Calculated properties

The (110) surface plane of NbIr₈ (space group I4/mmm) (11.6 Å thick film) was studied in DFT-LDA, where its density of states within about 0.2 eV of the Fermi energy equals 1.140 states/eV per atom.

Within GGA-PBEsol, the (100) surface plane of SrCd₂Ge₂ (space group I4/mmm) (8.9 Å thick film) is found to have a density of states within about 0.2 eV of the Fermi energy of 0.448 states/eV per atom.

Within r2SCAN+rVV10+SOC, the (112̄0) surface plane of LaYZn₂In₂ (space group P3̄m1) (4.6 Å thick film) is found to have a density of states within about 0.2 eV of the Fermi energy of 0.841 states/eV per atom.

Within GGA-PBEsol, the (112̄0) surface plane of Nb₄GeC₂Sb (space group P6̄m2) (6.5 Å thick film) (remark: doubtful) is found to have a density of states within about 0.2 eV of the Fermi energy of 0.595 states/eV per atom.